Calculated properties

Compound, Space group, System, Method, Remark, Result
the reaction CH2NH* → CH2* + NH* on Al-terminated Ni2Al3(10-11), -, -, harmonic transition-state theory on optB88-vdW//rev-vdW-DF2, the same calculation in rev-vdW-DF2 missed its lab check on barriers, "base-10 logarithm of the forward reaction rate constant in s⁻¹ at 200 °C 0.3; base-10 logarithm of the forward reaction rate constant in s⁻¹ at 300 °C 2.7; base-10 logarithm of the forward reaction rate constant in s⁻¹ at 400 °C 4.4; log10(k_rev/s⁻¹) at 300 °C, per site at unit coverages -6.0; log10 γ at 300 °C, γ = reaction probability per gas-surface collision 0.0"
monoclinic hafnium(IV) oxide, -, "Si_Hf-Sn_Hf, lowest-energy structure taken separately for each charge", HSE, not checked against measurements, "relaxation volume of the defect with charge +1, electron chemical potential at the VBM 3.8 Å³; Ω_rel for q = +1 with E_F at the conduction-band minimum 3.8 Å³"
tetragonal silicon(IV) oxide (SiO2), #136, "rutile structure, uniaxial tensile stress along [100]", r²SCAN, past the first instability in r2SCAN, frequency of the softest non-translational phonon mode in a small supercell under 12.5% tensile strain (negative values denote imaginary modes) -4.61 THz; frequency of the softest non-translational phonon mode in a small supercell under 15% tensile strain (negative values denote imaginary modes) -6.96 THz; frequency of the softest non-translational phonon mode in a small supercell under 17.5% tensile strain (negative values denote imaginary modes) -8.30 THz
α-Al2O3, R-3c, "interstitial Ag, net spin 1 μB at charge +2 and 0 μB at charge +1", r²SCAN, the same atoms are lower as another defect; this method missed its lab check, (2+/+) defect level above the top of the valence band 1.29 eV; (2+/+) defect level below the bottom of the conduction band 5.86 eV
gaseous Ta(NtBu)Cl3, -, name: (tert-butylimido)trichlorotantalum, G0W0@ωB97X-D3(BJ)//ωB97X-D3(BJ), not checked against measurements, "negative of the energy of occupied level 1 relative to vacuum, counted from the highest, degenerate levels grouped 10.0 eV; negative of the energy of occupied level 2 relative to vacuum, counted from the highest, degenerate levels grouped 11.8 eV; negative of the energy of occupied level 3 relative to vacuum, counted from the highest, degenerate levels grouped 12.2 eV; negative of the energy of occupied level 4 relative to vacuum, counted from the highest, degenerate levels grouped 12.5 eV; negative of the energy of occupied level 5 relative to vacuum, counted from the highest, degenerate levels grouped 12.9 eV; negative of the energy of occupied level 6 relative to vacuum, counted from the highest, degenerate levels grouped 13.1 eV"
CaF2, Fm-3m, "Au migration by the interstitial mechanism, path: the lowest for long-range travel, charge +1", r²SCAN, not checked against measurements, "activation energy for migration 0.93 eV; migration volume (positive if pressure raises the barrier) 9.0 Å³; dE_m/dε for in-plane biaxial strain, (001) plane (ε > 0 in tension, min. over orientations) -97 meV/%; rate of change of the diffusion barrier with equibiaxial tensile strain in the (001) plane, highest value over orientations -22 meV/%; lower limit over orientations of the slope of hopping barrier versus tensile strain, uniaxial loading along [110] -87 meV/%; max. dE_m/dε over orientations (uniaxial stress ∥ [110], tensile ε > 0) 75 meV/%"
cubic ruthenium monosilicide (RuSi), #221, "vacancy-mediated migration of copper, Si-site species + V_Si pair, chemical-potential range cut off by elemental precipitation or spontaneous vacancies, stability against other compounds not imposed", r²SCAN, this method missed its lab check; may not be converged with the cell's size; diffusion in real samples may be far faster, "E_a for diffusion, equilibrium c_v, Ru-rich 2.57 eV; E_a for diffusion, equilibrium c_v, Si-rich 2.84 eV"
clean β-Mo2N(001), -, "etch step *NH2 + *NH → *N + NH3(g) (NH3 forming from NH2 and a neighbouring NH; once the site has reacted with 3 HBr), periodic surface cell, 1.44 nm² in area", r2SCAN+rVV10, "its electronic state is in doubt; other bonds change too; r2SCAN+rVV10's magnetism here may be an artefact; the initial surface may have a lower form; the surface is metastable, as it has a lower form", ZPE correction to ΔE_r to the separated products -0.08 eV
"Ge(100)-(2×1), with one OH and one H on each dimer, and every OH on the same side of the row", -, "C atom (in C5H2F6O2; bonded to 3 F and C; one of 2 alike) of reacted hexafluoroacetylacetone (enol) (turned into C5H3F6O3 (with OH from the slab, on Ge)), coverage 0.78 per nm²", HSE06 ΔSCF on r2SCAN+rVV10 geometries, "its lab check passed, but had no case like this; other products may be lower", "C 1s binding energy (referenced to the vacuum level of the adsorbate-free surface, calibrated to one measured line) 296.95 eV"
a-In-Zn-O (cation ratio In:Zn = 5:1), -, "In atom (bonded to 6 O; 2.65 Å from the defect) (the higher in coupling of 2 such) at interstitial H (charge -1; as a hydroxyl; nearest metals Zn at 2.4 Å, In at 2.6 Å, In at 2.6 Å, In at 2.7 Å and In at 2.9 Å)", r²SCAN, "such values missed their lab check, which had only other elements; a learned potential made the glass; metals trap two of the electrons, and in HSE06 such forms are almost never as stable as charge +1; includes a lasting rearrangement of the glass", ¹¹⁵In quadrupolar coupling constant C_Q 160 MHz; η_Q 0.64
H-terminated Si(001)-(2×1) with rebonded SB steps, -, "reaction SiH3(g) + H* → SiH4(g) (abstraction by a radical) at a surface Si atom that is rebonded to a step, slab model with a 4.73 nm² lateral cell", rev-vdW-DF2//r2SCAN+rVV10, not checked against measurements, "ΔE_rxn from the separated reactants to the separated products -0.53 eV; ΔE_rxn from the separated reactants to the adsorbed products, prior to desorption -0.78 eV; energy required to desorb the gaseous product 0.25 eV"
non-defective Ga-O bond near the SiO2-on-GaN interface (polar faces), -, "0.0 Å into the GaN from interface 1, the Ga face, (0001), of GaN against SiO2, total charge 0, reaction: among the atoms of Ga-O + HF, a step that breaks Ga-O, Ga-F and O-H and forms Ga-F, Ga-O and O-H", HISS, one path at one site in one model; a more direct path may be much lower; not checked against measurements, "TS energy referenced to the separated reactants, neutral site and gas-phase HF -0.45 eV"
A-type lanthanum sesquioxide, -, "Al_La, charge -1, Cs but nearly C3v symmetry, local vibrational mode: the 4th highest of 4, mainly a stretch of O-Al", r²SCAN, "its lab check passed, but had no case like this", harmonic wavenumber ν̃ 610 1/cm; harmonic LVM frequency with one ¹⁶O located 1.81 Å from the defect Al replaced by ¹⁸O 599 1/cm
reaction Si2Cl6* → SiCl2SiCl3* + Cl* on Ni-terminated δ-Ni2Si(100) (axes b < a < c) precovered with 1.9 PF3 per nm², -, slab area 1.05 × 10⁻¹⁴ cm² per cell, optB88-vdW//rev-vdW-DF2, the same calculation in rev-vdW-DF2 missed its lab check on clean surfaces' barriers; the clean surface's value is doubtful, "ΔE_a,app (covered − clean), with gas-phase reference states -0.03 eV"
crystalline CuCl2, C2/m, etch reaction CuCl2(s) + 2 PEt3(g) → CuCl2(PEt3)2(g), RPBE//r2SCAN+rVV10, only r2SCAN+rVV10 has a lab check's verdict, net reaction energy per atom removed -1.28 eV
F adatom on the Rh(111) surface with an initial F areal density of 11.9 nm⁻², -, slab area 1.01 × 10⁻¹⁴ cm² per cell, r2SCAN+rVV10//rev-vdW-DF2, the same calculation in rev-vdW-DF2 missed its lab check on clean surfaces; the slab's lower magnetic state isn't used, binding energy to the surface (negative if bound) -2.36 eV; adsorption energy penalty vs. the clean surface (positive = weaker binding) 1.39 eV
S substituting for Rh at the Σ3 (112)[1-10] symmetric tilt grain boundary in CsCl-type RhAl, -, "substituting for Rh 1.4 Å from the boundary plane, one solute atom per 0.87 nm²", r²SCAN, not checked against measurements, "solute segregation energy, referenced to a substitutional site in bulk RhAl (negative values favour segregation) -1.40 eV"
clean Ir(111), -, "C atom (bonded to 3 H and Si; one of 2 alike) of intact adsorbed SiMe2Cl2, adsorbate coverage of 0.98 per nm²", r2SCAN+rVV10, "at best metastable, as a reacted form is lower", min. C-H bond distance 1.09 Å; max. C-H bond distance 1.10 Å; C-Si bond distance 1.84 Å; perpendicular height above the outermost heavy atom of the adsorbate-free substrate 3.6 Å
short-circuited W(110)/Pca2_1-Hf0.5Zr0.5O2(001)/W(110) heterostructure, -, "8 cation planes thick, ordered alloy, bcc W strained to fit the film, single domain, polarization counted from cubic fluorite, with Si in place of all the outermost cations at its top interface, at the bottom electrode", TASK on r2SCAN+rVV10 geometries, the same calculation in r2SCAN+rVV10 missed its lab check; an interface reacted; includes any change in the interface's bonding, change in the interfacial barrier E_C − E_F on ferroelectric switching (P away from minus toward the electrode) -0.63 eV
surface step Ru(acac)3* → Ru(CH3C(O)CHC(CH2)O)(acac)2* + H* on a slab of Ru(10-15) carrying 1.2 preadsorbed acetylacetonate per nm², -, "1.69 nm² cell, acac: acetylacetonate", RPBE//rev-vdW-DF2, -, "apparent activation energy relative to the gas-phase reactant 1.61 eV; ΔE_a,app (covered − clean), with gas-phase reference states 2.32 eV"
wurtzite gallium mononitride, #186, "W_Ga, charge +1, spin 1, about C3v symmetry, nucleus: N with 4 Ga at 1.94 to 1.95 Å, 4.99 Å from the atom with the most spin, mean of 3 alike", PBEsol on HSE06 geometries, -, a_iso(¹⁴N) 1.54 MHz; ¹⁴N anisotropic hyperfine constant b (A∥ = a + 2b) 0.15 MHz; ¹⁴N NQCC 0.14 MHz; net spin within the atom's Voronoi cell 0.006 electrons
a-In-Ga-O (cation ratio In:Ga = 1:1), -, "O atom (bonded to 1 In and 2 Ga; 3.70 Å from the defect) at an O vacancy holding one H (charge -1; as H on metal; the missing O was bonded to 4 In; nearest metals In at 2.0 Å, In at 2.1 Å, In at 2.3 Å, In at 2.4 Å and In at 3.8 Å)", HSE06 on r2SCAN geometries, "such values missed their lab check; a learned potential made the glass; it may ionize in a larger cell; metals trap two of the electrons, and in HSE06 such forms are almost never as stable as charge +1", C_Q (e²qQ/h) of ¹⁷O 5.20 MHz
amorphous Ga-Zn oxide (Ga:Zn = 1:1), -, "O atom (bonded to 1 Ga and 2 Zn; 2.34 Å from the defect) at interstitial H (charge -1; as a hydroxyl; nearest metals Zn at 2.4 Å, Ga at 2.4 Å, Zn at 2.4 Å, Zn at 2.6 Å and Ga at 3.2 Å)", r²SCAN, "such values missed their lab check; a learned potential made the glass; metals trap two of the electrons; includes a lasting rearrangement of the glass; the sign means little, as η is near 1", C_Q (e²qQ/h) of ¹⁷O 3.72 MHz; η_Q 0.98
4H-carborundum, -, "S_C-C_i, 4H polytype, charge +1, spin 1/2, on the hexagonal site of C, about C1 symmetry, nucleus: Si with 3 C at 1.80 to 1.85 Å and 1 S at 2.19 Å, 2.31 Å from the atom with the most spin", DD-PBE0 on HSE06 geometries, the isotropic part lacks core polarization, isotropic hyperfine constant a(²⁹Si) -57.6 MHz; anisotropic HF interaction constant b for ²⁹Si (defined by A∥ = a + 2b) -5.24 MHz
cubic cobalt metal (Co), #225, "freestanding [111]-oriented nanowire, 0.83 nm in diameter,, 31 atoms/cell", GGA-PBEsol, -, "mean change in bond length after relaxation, relative to the as-cut structure -2.0 %; maximum wire width measured from nucleus to nucleus 7.2 Å"
elementary step HCHO* → CH2* + O* on Br-covered Mo(110) with 6.2 preadsorbed Br atoms per nm², -, slab area 1.12 × 10⁻¹⁴ cm² per cell, harmonic transition-state theory on rev-vdW-DF2, this method missed its lab check on clean surfaces' barriers, "base-10 logarithm of the forward reaction rate constant in s⁻¹ at 200 °C 10.2; base-10 logarithm of the forward reaction rate constant in s⁻¹ at 300 °C 10.8; base-10 logarithm of the forward reaction rate constant in s⁻¹ at 400 °C 11.2; log10(k_rev/s⁻¹) at 300 °C, per site at unit coverages -5.9"
the gas-phase oxygen transfer Rh(hfac)(CO) + N2O → RhO(hfac)(CO) + N2, -, hfac: hexafluoroacetylacetonate, ωB97M-V//ωB97X-D3(BJ), -, Eckart tunneling correction factor for the highest transition state on the singlet pathway at 100 °C 1.5; Eckart tunneling correction factor for the highest transition state on the singlet pathway at 200 °C 1.3; Eckart tunneling correction factor for the highest transition state on the singlet pathway at 300 °C 1.2; Eckart tunneling correction factor for the highest transition state on the singlet pathway at 400 °C 1.1
"amorphous Si2N2O with 1.7 NH2, 3.4 OH and 3.4 NH per nm²", -, "surface N atom (bonded to 2 H, and to O of the adsorbate; donating an H bond to O; 0.7 Å above the adsorbate-free surface's top heavy atom) beside reacted O3 (split into O2 (on Si) and H2NO (with NH2 from the slab, with no bond to the surface)), coverage 0.85 per nm²", r2SCAN on r2SCAN+rVV10 geometries, "one small patch, and a learned potential made the glass; the surface is metastable, as it has a lower form; other products may be lower; less sure, as electrons probably drifted into a level that the hole pulls down", "final-state partial charge on N from Bader analysis, including the charge of the core hole -0.68 e"
gas-phase conversion of BBr2OCH3 to BBr(OCH3)2 via protonolysis by CH3OH with release of HBr, -, -, r2SCAN-D4//ωB97X-D3(BJ), -, heat of reaction ΔH at 298 K -65.7 kJ mol⁻¹
B3-type GaN with cation-site occupancies of 8.33% Be and 8.33% Sn, -, "unstressed, disorder represented by a single Ga40Be4Sn4N48 quasirandom cell", r²SCAN, not checked against measurements, a lattice parameter 4.496 Å
"reactant-side complex (gas-phase protolysis, Hf(NH2)3I + NH3 → Hf(NH2)4 + HI)", -, spin singlet, ωB97X-D3(BJ), -, scissile Hf–I bond distance 2.78 Å; Hf–I Mayer BO (bond cleaved in the reaction) 0.85; scissile H–N bond distance 1.02 Å; H–N Mayer BO (bond cleaved in the reaction) 0.97; r_Hf–N (bond formed during the reaction) 2.46 Å; Hf-N MBO (bond formed on reaction) 0.30
a-Ga-Zn-O (cation ratio Ga:Zn = 1:5), -, "O atom (bonded to 1 Ga and 3 Zn at 1.84 to 2.11 Å), sample 3, generated by quenching, no defect introduced", HSE06 on r2SCAN geometries, such values missed their lab check; a learned potential made the glass, C_Q (e²qQ/h) of ¹⁷O 2.55 MHz